When In/V co-substituted rutile TiO₂ (1 In and 1 V per 16 f.u., each replacing one Ti) (minimum-energy configuration among those examined, no residual stress, sp. gr. Cm, rutile parent-cell axes (a ≤ b)) is calculated with r²SCAN+rVV10 (remark: not checked against measurements; undoped rutile TiO2 comes out much too soft; includes local shifts around the defects), the avg. Ti polar shift ∥ a is 0.009 Å, the mean Ti polar displacement along the b axis is 0.009 Å and the mean Ti polar displacement along the c axis is 0.054 Å.

When a (110) SrTiO₃/SrHfO₃ perovskite SL (1:3 cation-layer sequence, relaxed to zero stress, P21, a_pc ≤ b_pc) is calculated with r²SCAN+rVV10 (remark: not checked against measurements; omits the quantum motion that keeps real SrTiO3 non-polar), the avg. Ti polar shift ∥ a is 0.000 Å, the mean Ti polar displacement along the b axis is 0.000 Å and the mean Ti polar displacement along the c axis is 0.160 Å.

We ran r²SCAN+rVV10 on Nd/Ta co-substituted rutile TiO₂ (1 Nd and 1 Ta per 16 f.u., each replacing one Ti) (minimum-energy configuration among those examined, no residual stress, sp. gr. Cm, rutile parent-cell axes (a ≤ b)) (remark: not checked against measurements; the rutile cell is partly reconstructed; the rutile cell can't hold a distortion that may lower it; undoped rutile TiO2 comes out much too soft; includes local shifts around the defects) and found that its avg. Ti polar shift ∥ a is 0.010 Å, its mean Ti polar displacement along the b axis is 0.010 Å and its mean Ti polar displacement along the c axis is 0.057 Å.

When an anatase TiO₂ supercell of 16 formula units with 1 In substituting for Ti and 1 F for O (stress-free Pmm2 phase, lowest-energy configuration sampled, parent anatase axes ordered a ≤ b) is calculated with r²SCAN+rVV10 (remark: not checked against measurements; includes local shifts around the defects), the avg. Ti polar shift ∥ a is 0.000 Å, the mean Ti polar displacement along the b axis is 0.000 Å and the mean Ti polar displacement along the c axis is 0.017 Å.